Calculated properties

Fe5Co6Ga (space group Immm, #71), neutral Fe on the Co site (next to 6 Co, 6 Fe and 2 Ga), relative to the pure elements, supercell of 24 atoms / r2SCAN / defect formation energy 0.49 eV
alpha-arsenic(III) telluride, Cd at the Te position (site 3 of 3), substituted fraction x = 1/18 / SevenNet-0 (machine-learned potential) (remark: doubtful: it includes the strain energy of another functional's geometry) / energy of substitution 0.30 eV
Sc4AsS3 (space group I4/mmm, #139), neutral S-site vacancy (site 1 of 2), cell size N_atoms = 32 / r2SCAN+rVV10 / electronic density of states near the Fermi level (within about 0.4 eV) 0.488 states/eV per atom
Ti4CuGa5 (space group P4/m), (110) surface, 13.1 Å film / HSE06 / electronic density of states near the Fermi level (within about 0.2 eV) 0.419 states/eV per atom